According to HSE06 hybrid DFT, Hf4AlP in I422, No. 97 has a calculated band gap of 0.00 eV.

According to HSE06 hybrid DFT, a (110) slab of Zr2AgIn in P4/mmm, No. 123 (film 4.4 angstroms in thickness) has a calculated band gap of 0.00 eV.

At the HISS level, Rb2NiS2 in Immm shows a calculated band gap of 3.11 eV.

According to HSE06 hybrid DFT, Zr2WGe2 in P4/mbm has a calculated band gap of 0.00 eV.

At the DFT (PBEsol) level, the (11-20) surface of Sc6BiO12 in R-3 (9.4 Å film) shows a calculated band gap of 0.00 eV.

According to DFT-LDA, the (11-20) surface of MgCuP in P63mc (3.9 Å film) has a calculated band gap of 0.22 eV.

At the r²SCAN+D3(BJ) level, Sb6Se4Te5 in C2/m, No. 12 (remark: doubtful: the gap is so narrow that the bands may be crossed or inverted) shows a calculated band gap of 0.03 eV.

At the r²SCAN-L level, Mo8Cr in I4/mmm, No. 139 shows a calculated band gap of 0.00 eV.

At the r2SCAN meta-GGA level, SnGeSiO6 in P312, No. 149 shows a calculated band gap of 3.03 eV.

According to vdW-DF3-opt2, Cu3Au2Sn in C2, No. 5 has a calculated band gap of 0.00 eV.

According to DFT (PBEsol), a (110) slab of vanadium monoboride in I41/amd, No. 141 (film 5.3 angstroms in thickness) has a calculated band gap of 0.00 eV. Experiment gives bulk VB (Cmcm) a band gap of 0 eV (metallic, no gap).

According to r2SCAN meta-GGA, a (100) slab of Fe5Co4Ge in C2/m, No. 12 (film 17.2 angstroms in thickness) has a calculated band gap of 0.00 eV.

According to HSE06 hybrid DFT, In4BN2As3 in Cm has a calculated band gap of 0.00 eV.

According to HSEsol, a sheet of PtSnNb2S8 in Pm, No. 6 (2 monolayers) has a calculated band gap of 0.00 eV.

According to r2SCAN meta-GGA, a (001) film of RbNaMgO2 (slab thickness of about 9 Å, indexed in the ordered cell, Rb atoms nearest the surface replaced with Tl) has a calculated band gap of 2.31 eV.

At the HISS+SOC level, a (311) film of purple plague (ca. 13 Å thick, outermost aluminum exchanged for gallium) shows a calculated band gap of 0.00 eV.